Task: estimate the DFT (PBEsol) result for SrAg4 (I4/mmm, No. 139) (remark: without LO-TO splitting).
Answer: highest phonon wavenumber at q = 0 (without LO–TO splitting) 194 cm^-1

Q: What does HSE06 hybrid DFT give for CoNi3Al2 (P2/m, No. 10)?
A: The net spin moment is 0.56 μB/atom.